First-principles data

According to r2SCAN, Ir₂LaP [Cmcm, #63] has a shear modulus of 78.9 GPa, a Young's modulus of 206 GPa, a Poisson ratio of 0.31, a density of 12.5 g/cm³, a hydrostatic bulk modulus of 180 GPa and a universal anisotropy index of 0.27.
According to r2SCAN+U shifted to the HSE06 gap, Cu2FeAlO4 [P-3m1] has a refractive index at 589 nm (across c) of 3.09 and a refractive index at 589 nm (along c) of 2.78.